monoclinic RbTlIn2I3Cl (space group Pm)
functional: DFT-HSE06
remark: doubtful: the cell and its end members may not have kept one structure
ΔE_mix vs. P2/m RbTlIn2I4 and P2/m RbTlIn2Cl4: 15.11 meV per atom